First-principles data

formula & space group & case & theory & remark & result \\
\hline
ordered Hf$_{0.5}$Zr$_{0.5}$N & P$\bar{6}$m2, hexagonal & under uniaxial strain of +3.6% in the [0001] direction, other dimensions fixed & PET-MAD-S 1.6 (machine-learned potential) & - & energy relative to the unstrained cell 24.01 meV/atom; uniaxial stress, positive in tension 17.84 GPa \\
Li$_7$NbO$_6$ & R3, rhombohedral & biaxial ε$_∥$ = -1%, (0001) plane & PET-OMat-S (machine-learned potential) & - & energy relative to the unstrained cell 1.065 meV/atom; mean in-plane stress, positive in tension -1.822 GPa \\
Al3As2Sb & I-4m2 & +1.5% uniaxial strain along [001] & MACE-MPA-0 (machine-learned potential) & - & energy relative to the unstrained cell 0.873 meV/atom; uniaxial stress, positive in tension 0.753 GPa \\
SiZrO4 & I-4m2 & -3.6% biaxial strain in the (001) plane & SevenNet-l3i5 (machine-learned potential) & - & energy relative to the unstrained cell 25.42 meV/atom; mean in-plane stress, positive in tension -9.714 GPa \\
ordered W$_{0.5}$Mo$_{0.5}$S$_2$ & P$\bar{6}$m2, hexagonal & biaxial ε$_∥$ = +0.75%, (0001) plane & GFN1-xTB (tight binding) & doubtful: it relaxed to a cell whose proportions differ from the given one's by over 8% & energy relative to the unstrained cell 1.272 meV/atom; mean in-plane stress, positive in tension 1.574 GPa \\
MgZnSiO$_4$ & I2$_1$2$_1$2$_1$, orthorhombic & +4.5% shear, axes [010] and [100] & SevenNet-l3i5 (machine-learned potential) & - & energy relative to the unstrained cell 4.717 meV/atom; shear stress 2.856 GPa \\
Sc$_3$YIn$_2$Ga$_3$N$_9$ & P31m, trigonal & under uniaxial strain of -3% in the [1$\bar{1}$00] direction, other dimensions fixed & PET-MAD-S 1.6 (machine-learned potential) & - & energy relative to the unstrained cell 12.62 meV/atom; uniaxial stress, positive in tension -12.42 GPa \\
ordered Ga$_{1.5}$Al$_{0.5}$O$_3$ & Cm, monoclinic & under uniaxial strain of +3% in the [001] direction, other dimensions fixed & GFN1-xTB (tight binding) & - & energy relative to the unstrained cell 5.838 meV/atom; uniaxial stress, positive in tension 5.248 GPa \\